YCoNi3Sn6 [Cm], -1% biaxial strain in the (001) plane; DFT (r2SCAN); cell length a: 9.259 angstrom; lattice constant b: 9.379 angstrom; lattice constant c: 6.709 angstrom; volumetric mass density: 8.170 g cm⁻³; average distance from each atom to its closest neighbor: 2.559 angstrom; shortest Y–neighbor distance in the first coordination shell: 3.147 angstrom
Fe2Co2Al3Si [P4/mmm], +2% uniaxial strain along [001]; SevenNet-0 (machine-learned potential); cell volume per atom: 11.4 A^3/atom